Simulation summary

Formula & Case & Functional & Remark & Energy of the saddle point relative to the starting site, without zero-point energy [eV] \\
\hline
outward N diffusion at the Si/Ti-terminated (131) facet of C54-TiSi$_{2}$ & axes a < b < c, the most weakly bound atom of an adsorbed layer of 9.5 N atoms/nm² (7 per cell), with the others left on the surface, from its most stable site 2.15 to 4.3 Å deep to that up to 2.15 Å deep & BEEF-vdW on rescaled rev-vdW-DF2 geometries & not checked against measurements; the layer reconstructs the surface, and other reconstructions may be lower; not the effective barrier, as the route passes a lower minimum that would trap the atom & 0.08 \\